Calculated properties

P1 S3 Zn1, point defect Cd_Zn in a sheet, substituted fraction x = 1/6 / HSE06 / electron affinity (EA): 3.18 eV
AlNbO4 (space group C2/c), (110) surface, 8.6 Å film / HSEsol / electron affinity (EA): 3.47 eV
S1 Sc2 Si1(11-20) surface (space group R-3m, rhombohedral), 3.7 Å slab / r2SCAN+rVV10 / electron affinity (EA): 3.98 eV
Pb1 Po2 Sn1(11-20) surface (space group R-3m, rhombohedral), 9.2 Å slab / BEEF-vdW / electron affinity (EA): 4.18 eV
As2 Ca2 Ra1(11-20) surface (space group P-3m1, trigonal), 9.7 Å slab / PBEsol / electron affinity (EA): 2.56 eV
ordered CsCl0.75Br0.25(100) surface (space group I4/mmm, tetragonal), 7.0 Å slab / r²SCAN / electron affinity (EA): 0.72 eV
ordered Rb0.5K0.5AgTe(11-20) surface (space group P-3m1, trigonal), 9.5 Å slab / SG4 / electron affinity (EA): 2.71 eV
Ba4 Br5 Sb1(010) surface (space group C2/m, monoclinic), 4.9 Å slab / PBEsol / electron affinity (EA): 2.63 eV
N3 W1 Y1(010) surface (space group Ama2, orthorhombic), 21.7 Å slab / PBEsol / electron affinity (EA): 3.56 eV
orthorhombic antiperovskite Sr3SiO(001) surface, 7.0 Å slab / PBEsol / electron affinity (EA): 1.80 eV
B2 C2 Mg1(001) surface (space group Pnnm, orthorhombic), 9.7 Å slab / PBEsol / electron affinity (EA): 3.79 eV
ordered Sn0.8Ge0.2Te(11-20) surface (space group R-3m, rhombohedral), 4.4 Å slab / r²SCAN / electron affinity (EA): 3.77 eV
F6 Ra1 W1(11-20) surface (space group R-3m, rhombohedral), 11.4 Å slab / HSE06 (remark: doubtful: the result may owe much to the strain of another method's geometry) / electron affinity (EA): 4.15 eV
ordered PtS0.5Se1.5, neutral point defect Pt_Se (site 1 of 2) in a sheet, supercell of 24 atoms / MS2 (remark: doubtful) / electron affinity (EA): 4.44 eV
ordered Cd0.8Hg0.2Se0.2Te0.8(010) surface (space group Cm, monoclinic), 4.5 Å slab / TM / electron affinity (EA): 3.45 eV
ordered In0.25Al0.75P0.75As0.25(010) surface (space group Cm, monoclinic), 7.9 Å slab / PBEsol / electron affinity (EA): 4.30 eV